First-principles data

When Sn8SSe3Te4 (R-3m) is calculated with DFT-PBEsol, the bulk modulus is 53 GPa.